Calculated properties

1. monoclinic HfO2 [#14], oxygen vacancy neighboring tin incorporated on the hafnium sublattice (V_O–Sn_Hf), charge +1, spin 1/2, on the O site with 3 Hf at a mean 2.08 Å, about C1 symmetry, nucleus: Hf with 6 O at 2.01 to 2.21 Å, 3.38 Å from the atom with the most spin: DD-PBE0 on HSE06 geometries (remark: this charge is never the stable one; the isotropic part lacks core polarization) isotropic hyperfine coupling constant of ¹⁷⁷Hf 12.7 MHz, b(¹⁷⁷Hf) in A∥ = a + 2b 1.43 MHz